First-principles data

[PBEsol on HSE06 geometries] 4H-silicon carbide, pair made of a vanadium-for-Si substitution and a F interstitial defect, 4H polytype, charge -2, spin 1, on the hexagonal site of Si, about Cs symmetry, nucleus: Si with 4 C at 1.81 to 1.91 Å, 3.1 Å from the atom with the most spin, mean of 2 alike (remark: the isotropic part lacks core polarization): isotropic hyperfine interaction with the ²⁹Si nucleus = -11.7 MHz, axial component b of the ²⁹Si hyperfine tensor (A∥ = a + 2b) = -0.57 MHz